DFT results

At the PBEsol ΔSCF on r²SCAN+rVV10 geometries level, a surface Cu atom (bonded to 9 Cu, and to Cl of the adsorbate; level with the adsorbate-free surface's top heavy atom; one of 3 alike) beside adsorbed atomic Cl on Cu(111) (clean surface) (adsorbed at a surface density of 1.14 × 10¹⁴ per cm²) shows a Cu 2p3/2 BE (vs. EF, one-point calibration to experiment) of 932.58 eV and a Cu 2p3/2 binding energy shift relative to the substrate peak of -0.23 eV.